Simulation summary

LiNaNbO6Ta (#146) (-0.8% (0001) biaxial strain) was studied in PBE, where its hole effective mass (harmonic mean over directions) equals 2.857 m_0, its E_strain equals 1.155 meV per atom and its ⟨σ∥⟩ (tension positive) equals -1.703 GPa.